Calculated properties

GGA-PBEsol run on gallium- and gadolinium-codoped wurtzite AlN, with 12.5% and 12.5% of cation sites occupied, respectively, relaxed lattice parameters and positions (zero stress), one Al₃₆Ga₆Gd₆N₄₈ SQS, no configurational averaging (remark: the same calculation in r2SCAN+rVV10 missed its lab check) finished: electromechanical coupling kt² = 7.7 %
transition-state theory on ωB97M-V//r2SCAN+rVV10 run on H/Si(110) (1 H on each first-layer Si), reaction Si-H* + GeH4 → Si-GeH3* + H2, 1.25 nm² supercell, gas pressure 10 Pa (remark: r2SCAN+rVV10 missed its lab check on sticking probabilities) finished: Arrhenius activation energy of the reaction from the adsorbed state (250 °C) = 2.76 eV, log10 of the rate constant of the reaction from the adsorbed state in s⁻¹ (250 °C) = -14.8, log10 of the reaction probability per collision (250 °C) = -27.6
r²SCAN run on wurtzite gallium nitride (P6₃mc), point defect N_{Ga}, total spin moment of 0 μB in the +2 charge state and 1 μB in the +1 charge state, with a metastable structure in the +1 charge state (remark: such barriers missed their lab check, and real ones can be far lower) finished: classical capture barrier from the configuration-coordinate curves (electron capture at charge +2) = 0.62 eV, Marcus capture barrier (electron capture at charge +2) = 0.51 eV, classical capture barrier from the configuration-coordinate curves (hole capture at charge +1) = 0.02 eV, Marcus capture barrier (hole capture at charge +1) = 0.03 eV
LAK ΔSCF on r2SCAN geometries run on a-InGaZnO (In:Ga:Zn = 5:1:3), O atom (of a hydroxyl; neighbours In at 2.19 Å (which has 6 O), In at 2.21 Å (6 O), In at 2.44 Å (6 O); H at 0.966 Å; 0.97 Å from the defect) at interstitial H (charge +1; as a hydroxyl; nearest metals Zn at 2.3 Å, In at 2.6 Å, In at 2.7 Å, In at 2.7 Å and Zn at 3.0 Å) (remark: a learned potential made the glass; without the cell's charged background, about 0.2 eV higher per unit of positive charge) finished: core-level O 1s binding-energy shift (relative to its element's mean in the defect-free film) = 1.90 eV
CCSD(T)//ωB97X-D3(BJ) run on gas-phase dissociation SiH2(OMe)2 → SiH(OMe)2 + H (remark: not checked against measurements) finished: bond dissociation energy at 0 K = 4.06 eV
r2SCAN+rVV10 run on adsorbate-free AlN(11-20), reaction AlCH3(g) → AlCH3* (adsorption of a growth species), simulation box cross-sectional area: 1.07 nm2 finished: change in the cell's outward dipole (with the molecule adsorbed, from the slab before adsorption) = 0.17 e Å
DD-PBE0 run on nitrogen substituting for oxygen in amorphous gallium zinc oxide with Ga:Zn = 1:1, oxygen position formerly bound to one gallium (1.91 Å) and three zinc atoms (1.98, 2.00, 2.02 Å) (remark: a learned potential made the glass; not checked against measurements, and a related check on crystals missed; a single hole may be bound too weakly; one site in one model) finished: transition level below conduction band (+1/0) = 1.23 eV, transition level below conduction band (0/-1) = 1.57 eV, transition level above valence band (+1/0) = 2.58 eV, transition level above valence band (0/-1) = 2.25 eV
HSE run on H adatom on free-standing monolayer 2H-MoTe₂ finished: most stable charge with Fermi level in mid gap = 1 e, highest stable charge = 1 e, lowest stable charge = -1 e
PBEsol ΔSCF on r2SCAN+rVV10 geometries run on dried amorphous SiO₂ substrate with exposed, strained silicon sites and 1.4 × 10¹⁴ free OH groups per cm², S atom (bonded to H and C, and to Si of the surface) of intact adsorbed MeSH, coverage = 0.69/nm2 (remark: not checked against measurements; one small patch, and a learned potential made the glass; the surface is metastable, as it has a lower form) finished: core-level S 2p3/2 binding-energy shift (relative to S bonded to H and C in gaseous MeSH) = 1.62 eV
rev-vdW-DF2//r2SCAN+rVV10 run on SiHMe3 adsorbed on 4H-SiC(0001), with one H on each top Si atom, coverage 1.02 per nm², intact (remark: not checked against measurements) finished: adsorption energy (negative if bound) = -0.26 eV
GGA-PBEsol run on silicon nitride (P6₃/m), β-Si₃N₄ structure, uniaxial tensile stress along [0001] finished: true tensile stress (at 1% tensile strain) = 4.75 GPa, true tensile stress (at 2.5% tensile strain) = 11.5 GPa, true tensile stress (at 5% tensile strain) = 21.4 GPa, true tensile stress (at 7.5% tensile strain) = 30.0 GPa, true tensile stress (at 10% tensile strain) = 37.1 GPa, true tensile stress (at 12.5% tensile strain) = 42.8 GPa
DD-PBE0 run on interstitial O₂ molecule in 1:2:1 amorphous In-Ga-Zn oxide (ratio In:Ga:Zn), void-adjacent site, q = 0 geometry: triplet O₂, no metal bond on one O, d(O–Zn) = 2.46 Å for the other, E_F = E_CBM, referenced to gas-phase O₂ (remark: a learned potential made the glass; not checked against measurements, and a related check on crystals missed; without dispersion; one site in one model) finished: formation energy (charge 0) = 0.64 eV, formation energy (charge -1) = -0.36 eV, formation energy (charge -2) = -1.41 eV
ωB97M-V/SMD//B3LYP-D4 with no outer waters run on C₆H₁₄NO₄(1+) (solvent: water), singlet, protonated at alcohol O ×2, amine N and carboxyl O; ligand, in any protonation state: bicinate finished: HOMO energy = -10.714 eV, LUMO energy (may be a diffuse state) = 0.854 eV, continuum solvation energy = -297.3 kJ/mol, dipole moment (about the center of mass) = 7.29 D
RPBE//r2SCAN+rVV10 run on Mo(110), with half a layer of O in threefold hollows (2×1), after adsorbing 3.6 Cl per nm², removal of one surface atom as Mo(g), 1.12 nm² cell (remark: not checked against measurements; a rebuilt layer, which a real surface needn't reach; an upper bound) finished: removal energy (at the easiest site found, with any ligands taken from the surface) = 6.14 eV
GGA-PBEsol run on tetragonal (P42/nmc) ZrO2 with B on 6.25% of the cation sites and compensating vacancies on 1.56% of the O sites, stress-free, one quasi-random Zr30B2O63 cell (remark: not checked against measurements; the tetragonal cell is distorted, and is tetragonal only on average) finished: calculated band gap (counting any defect levels) = 3.70 eV
r2SCAN+rVV10//rev-vdW-DF2 run on the reaction CH3CH2CH3* → CH3CH2CH2* + H* on Si-terminated tetragonal MoSi2(112) (remark: the same calculation in rev-vdW-DF2 missed its lab check) finished: activation barrier from the adsorbed reactant = 1.33 eV, energy of the transition state relative to the gas-phase reactant = 1.01 eV
PBE0-D3(BJ) run on gas-phase reaction Ga(OMe) → GaH + HCHO (remark: not checked against measurements) finished: reaction enthalpy at 298 K = 224.3 kJ/mol, reaction entropy at 298 K and 1 bar = 121 J/(mol K)
binary-encounter-Bethe (BEB) theory on Hartree-Fock orbitals with an ωB97M-V threshold run on gaseous SbH2(NCO), name: dihydrido(isocyanato)antimony (remark: not checked against measurements) finished: total electron-impact ionization cross section at 70 eV = 8.84 Å², total electron-impact ionization cross section at 100 eV = 8.62 Å², total electron-impact ionization cross section at 200 eV = 6.88 Å², total electron-impact ionization cross section at 500 eV = 4.06 Å², total electron-impact ionization cross section at 1000 eV = 2.47 Å²
harmonic transition-state theory on RPBE//rev-vdW-DF2 run on reaction BOCH(CH2N(CH3)2)(CH3)* → dmap* + B* on Cu(111), dmap: 1-dimethylamino-2-propoxide finished: log10 of the forward rate constant in s⁻¹ (200 °C) = -19.6, log10 of the forward rate constant in s⁻¹ (300 °C) = -14.0, log10 of the forward rate constant in s⁻¹ (400 °C) = -10.0, log10 of the backward rate constant in s⁻¹ (300 °C, per site at unit coverages) = 7.5
RPBE//rev-vdW-DF2 run on bond scission of adsorbed IrF₃ that gives IrF₂* and F* on iridium (111) finished: activation barrier from the adsorbed reactant = 0.43 eV
r2SCAN+rVV10 run on polar o-phase (Pca21) ZrO₂ (100) film with 6 layers of metal ions and vacuum on both sides, biaxially strained by +3%, bare surfaces, polar axis [001] (remark: not checked against measurements; it may have no barrier to the lower form; only metastable) finished: effective coordination number in cation layer 1 (counted from the face with the higher vacuum level) = 4.8, effective coordination number in cation layer 2 (counted from the face with the higher vacuum level) = 5.9, effective coordination number in cation layer 3 (counted from the face with the higher vacuum level) = 6.3, effective coordination number in cation layer 4 (counted from the face with the higher vacuum level) = 6.5, effective coordination number in cation layer 5 (counted from the face with the higher vacuum level) = 6.5, effective coordination number in cation layer 6 (counted from the face with the higher vacuum level) = 4.9
r²SCAN run on cubic boron arsenide (F-43m), point defect Nᵢ, net charge +1 e finished: distance from N to B (the nearest B) = 1.38 Å, distance from N to As (the 2 nearest As) = 1.86 Å
ωB97M-V//PBE0-D3(BJ) run on gas-phase reaction GeMe(OMe)3 → GeMe(OMe)2 + OMe (remark: not checked against measurements) finished: bond dissociation enthalpy at 298 K = 379.9 kJ/mol, Gibbs energy of reaction at 298 K and 1 bar = 327 kJ/mol, Gibbs energy of reaction at 500 K and 1 bar = 289 kJ/mol, Gibbs energy of reaction at 700 K and 1 bar = 251 kJ/mol
ωB97M-V/SMD//B3LYP-D4 run on second transition state in the aqueous cleavage of the Si-Si bond of Si(SiH3)3-SiH3 (a cluster model of silicon) by F⁻, 3 further explicit waters, etchant at 1 mol/L, direct path with no adduct; at this point: Si-O forms and H transfer finished: intrinsic atomic orbital charge on the central Si = 0.54 e, intrinsic atomic orbital charge on the leaving Si = -0.03 e, Si-O Wiberg bond order (forming bond) = 0.20
ωB97M-V//r2SCAN+rVV10 run on chlorine-terminated m-HfO₂(-111) with a Cl surface density of 9.2 nm⁻², reaction Hf* + 4 Cl* + 2 PMe3(g) → Hf vacancy + HfCl4(PMe3)2(g) at a top Hf atom (originally bonded to 4 O and 3 Cl), periodic surface cell, 1.31 nm² in area (remark: not checked against measurements; includes the strain of a crowded layer; may include a rearrangement of the surface) finished: overall reaction energy per atom removed = -0.30 eV
B2GP-PLYP-D3(BJ)//ωB97X-D3(BJ) run on gas-phase dissociative ionization e⁻ + CpH → C5H5 (SMILES [C]1=CCC=C1) + H⁺ + 2 e⁻, parent molecule: cyclopentadiene (remark: this method's mean absolute error is over its lab check's limit) finished: thermochemical threshold energy at 0 K = 18.49 eV
RPBE//rev-vdW-DF2 run on Al(CH₃)₂(ads) → Al(CH₃)(ads) + CH₃(ads) on mixed-terminated (Al/Ni) NiAl(110) (remark: this method puts whole depositions too far uphill) finished: reaction energy (each species adsorbed separately) = 0.39 eV
PBEsol ΔSCF on r2SCAN geometries run on corundum (alumina), point defect Rhᵢ, charge -1, atom: Al with 5 O at 1.77 to 2.13 Å and 1 Rh at 2.20 Å, 2.1 Å from the defect (remark: such values missed their lab check, which had only other elements) finished: core-level Al 2p binding-energy shift (relative to the perfect crystal) = -1.23 eV
r2SCAN+rVV10 run on isolated slab with 6 metal-atom layers built from bulk P42/nmc HfO₂ in the (101) orientation, indexed on a 3.6 × 3.6 × 5.2 Å cell, bare, doped with 1 Ti for Hf per 45 Å² cell, dopants in the middle layers (remark: not checked against measurements) finished: mean effective coordination number of Ti = 4.2, mean bond length of Ti = 1.897 Å, mean Bader charge of Ti = 2.32 e, mean change in the bond vectors far from the dopants = 0.05 Å
r²SCAN run on a-InGaZnO (In:Ga:Zn = 2:1:2), In atom (neighbours O at 2.11, 2.18, 2.18, 2.39, 2.40 and 2.44 Å; nearest metal Zn at 3.06 Å; 2.57 Å from the defect) at an O vacancy (charge +2; the missing O was bonded to 2 In, 1 Ga and 1 Zn; nearest metals Ga at 2.1 Å, Zn at 2.4 Å, In at 2.4 Å, In at 2.6 Å and Ga at 3.2 Å) (remark: not checked against measurements; a learned potential made the glass; without the cell's charged background, about 0.2 eV higher per unit of positive charge; with the core hole its sign may differ) finished: initial-state In 1s binding-energy shift (relative to its element's mean in the defect-free film) = 0.96 eV, initial-state In 1s binding-energy shift (relative to the same atom without the defect) = 0.49 eV
HISS run on Si DB backed by three C atoms near the 4H-SiC(11-20)/SiO₂ interface, 0.8 Å into the 4H-SiC from interface 2, total charge +1, reaction: Si-H + H on an anion → bare Si + H2 (remark: one path at one site in one model; the H2 is bound to the site; the same calculation in HSE06 missed its lab check) finished: energy of the initial state relative to the neutral dangling bond alone, H2 in the gas and a hole at the valence edge of 4H-SiC = -2.72 eV, energy of the transition state relative to the neutral dangling bond alone, H2 in the gas and a hole at the valence edge of 4H-SiC = -1.58 eV, energy of the final state relative to the neutral dangling bond alone, H2 in the gas and a hole at the valence edge of 4H-SiC = -1.77 eV
r²SCAN run on interfacial Al in the Cu(111)/Ta-TaN(0001) coincidence interface (Ta-terminated TaN, WC structure type), 0.66 nm² of interface per solute atom, surface cell ratio 4:3, relative rotation 30°, residual TaN strain -0.6% / -0.6% (remark: not checked against measurements; an idealized interface, with no sites tried inside the TaN; the host has moments that may be an artifact; the conductor would break within itself first) finished: free-surface segregation energy from a substitutional site in bulk Cu (negative if bound) (solute on the TaN fracture surface) = 0.40 eV